Calculated properties

Si: silicon with 1 B added and 2 Si removed, structure 834f14 by PBEsol => energy from the start -2.87 eV